MACE-MPA-0 (machine-learned potential) predicts that Al2InGaO6 in R3 has a formation enthalpy of -2.47 eV per atom. LDA+U gives barium ferroniobate in No. 123 (-3% isotropic strain within the (001) plane) (remark: not the ground state) a net spin moment of 0.49 μB per atom. PBE0@PBE predicts that In₃GaSe₄ (indium gallium selenide) in No. 156 has a theoretical VBM–CBM gap of 1.61 eV. GFN1-xTB (tight binding) gives W₄S₅Se₃ in No. 6 (+1% isotropic strain within the (001) plane) an orientationally averaged effective hole mass (harmonic average) of 0.703 m_0, a strain energy of 2.462 meV atom⁻¹ and a mean in-plane stress σ_∥ (positive = tensile) of 2.185 GPa.